the aqueous reaction between the HF₂⁻ anion and Ge(OH)₃-Cl that breaks the Ge–Cl bond (3 further explicit waters, etchant at 1 mol/L, associative path) was studied in ωB97M-V/SMD//B3LYP-D4 (remark: this method missed its lab check), where its reactant-complex free energy at 25 °C, referenced to the free reactants equals 4.7 kJ mol⁻¹, its activation free energy ΔG‡ from the isolated reactants to TS1 at 25 °C (H transfer with formation of the Ge-F bond) equals 15.5 kJ mol⁻¹, its Gibbs free energy change for forming the intermediate adduct from the separated reactants at 25 °C equals -9.9 kJ mol⁻¹, its Gibbs energy of the Ge–Cl cleavage transition state (TS2) at 25 °C measured from the reactants at infinite separation equals -0.1 kJ mol⁻¹ and its product-complex free energy at 25 °C, referenced to the free reactants equals -24.4 kJ mol⁻¹. the C_Si defect near the polar-face SiO₂/4H-SiC interface (1.4 Å into the 4H-SiC from interface 2, the C face, (000-1), of 4H-SiC against SiO2, at a site bonded to 4 C) was studied in TASK (remark: one site in one model; one charge is only metastable; the same calculation in HSE06 missed its lab check), where its (+1/0) charge transition level above the VBM of 4H-SiC equals -0.32 eV and its (0/-1) charge transition level above the VBM of 4H-SiC equals 3.20 eV. An O atom (neighbours Ga at 1.87 Å (which has 4 O), Ga at 1.91 Å (5 O), In at 2.14 Å (4 O); 3.65 Å from the defect) at an O vacancy (charge 0; the missing O was bonded to 2 In and 2 Zn; nearest metals In at 2.1 Å, In at 2.1 Å, Zn at 2.5 Å, Zn at 2.6 Å and Ga at 3.7 Å) in low-density a-InGaZnO₄ (ρ = 5.24 g/cm³) (1 eV broadening, energy scale calibrated to ZnO's measured peak) was studied in r2SCAN with half a core hole (remark: not checked against measurements; a learned potential made the glass; includes a lasting rearrangement of the glass), where its O K-edge absorption cross section at the 1st of 2 peaks equals 1.45 Mb and its O K-edge XAS peak cross-section (peak 2 of 2) equals 1.00 Mb. Within rev-vdW-DF2, interstitial hydrogen in the subsurface region of stepped Mo(321) (the most weakly bound atom of an adsorbed layer of 14.4 H atoms/nm² (8 per cell), with the others left on the surface, most stable site up to 2.15 Å deep) (remark: this method missed its lab check on pure metals) is found to have an E − E(H on surface) of 0.84 eV. Within ωB97M-V//r2SCAN+rVV10, the etch step *HfF4 + *O + HF(g) + HF(g) → *HfF4-F + *O-H + HF(g) (HF splitting its H-F bond over HfF4 and O, with a second HF as the proton's relay) on amorphous HfO2 with 6.7 F per nm² (at a site where one Hf atom starts bonded to O at 1.96, O at 2.03, O at 2.03, F at 2.16, F at 2.18, F at 2.25, F at 2.43 Å, 1.19 nm² cell) (remark: not checked against measurements; a barrierless path may exist; a higher saddle may lie on the way; one patch of a glass that a learned potential made; one site of one small amorphous model; other bonds change too; the saddle covers only a later part of the step; the saddle may be that of another motion; the surface is metastable, as it has a lower form) is found to have a largest cumulative energy rise from any state to a later one on the reaction and desorption pathway of 1.02 eV. An ordered alloy with Ge on 1 of 16 Si sites in Si (Fd-3m) (neutral Si15Ge cell of symmetry F-43m, in shear on (111) along [11-2], other stresses relaxed) was studied in r2SCAN, where its strain energy at 21% shear strain equals 132.0 meV per atom, its strain energy at 24.5% shear strain equals 169.8 meV per atom, its strain energy at 28% shear strain equals 209.7 meV per atom, its strain energy at 31.5% shear strain equals 251.1 meV per atom, its strain energy at 33.2% shear strain equals 272.2 meV per atom and its strain energy at 34.1% shear strain equals 282.6 meV per atom. Within LC-ωPBE-D3(BJ)/SMD//B3LYP-D4, the aqueous cleavage of the Ta-O bond of TaO(OH)2-OTaO(OH)2 (a cluster model of Ta2O5) by H2PO4⁻ (3 further explicit waters, etchant at 1 mol/L, an alternative to the lowest path found, a path on which the metal first binds the new group) (remark: this method missed its lab check; rough, as a constrained structure stands in for a saddle; the metal has fewer neighbors than in many solids, so may react far more easily than its film; the metal may hold too few waters; ωB97M-V's barriers on metals are below measured ones; forms with a further bridge, which can be much lower, were left out) is found to have a largest free energy barrier at 25 °C measured from the reactants or any preceding minimum of 75.0 kJ mol⁻¹. Within ωB97M-V//ωB97X-D3(BJ), gaseous BHCl2 (name: dichloroborane) is found to have a cation relaxation energy (E_relaxed − E_neutral geometry) of -0.46 eV. The reaction [C5H14NSi]* + AlMe3 → Me* + [C5H14NSi]AlMe2* (AlMe3 = trimethylaluminium) at a full inhibitor layer of (dimethylamino)trimethylsilane (bound by SiMe3(NMe2) → SiC5H14N* + ½ H2; 1.9 per nm²) on Ru (0001), bare (1.57 nm² cell, gas at 10 Pa) was studied in transition-state theory on rev-vdW-DF2//r2SCAN+rVV10 (remark: not checked against measurements; an unconfirmed saddle; other bonds change too; with estimated vibrations), where its lg(r_net / s⁻¹) per site, competing pathways excluded, T = 150 °C equals -10.4, its lg(r_net / s⁻¹) per site, competing pathways excluded, T = 250 °C equals -8.7 and its lg(r_net / s⁻¹) per site, competing pathways excluded, T = 350 °C equals -8.3. Within HSE06-D3(BJ)//r2SCAN+rVV10, the reaction O-H* + SiCl4 → O-SiCl3* + HCl (first ligand exchange) on hydroxylated monoclinic ZrO2(-111), with 4.5 bridging OH per nm² (1.33 nm² cell) (remark: r2SCAN+rVV10 missed its lab check on barriers; the products lie above the transition state; the saddle covers only part of the step) is found to have an energy barrier measured from the adsorbed state of 0.80 eV, a TS energy vs. separated reactants of -1.55 eV and a max(E_j − E_i) over all states i and later states j of the reaction path, including the desorbed state of 0.97 eV. Within RPBE//r2SCAN+rVV10, the etch step *InF2 + HF(g) → *InF2-F + H (on 1 O) (HF splitting its H-F bond) on fluorinated bixbyite In₂O₃(111) at a bridging F coverage of 3.4 nm⁻² (1.78 nm² cell) (remark: not checked against measurements) is found to have a reactant adsorption energy (negative if bound) of -0.55 eV and a ΔE_rxn from isolated reactants to product of -0.44 eV. the transition state of the gas-phase protolysis Pt(MeCp)(CH3)3 + HN(CH3)2 → Pt(N(CH3)2)(MeCp)(CH3)2 + CH4 (singlet path) was studied in ωB97X-D3(BJ), where its magnitude of the imaginary vibrational frequency equals 1468 1/cm and its sum of Hirshfeld charges on the atoms of the first reactant equals 0.04 e.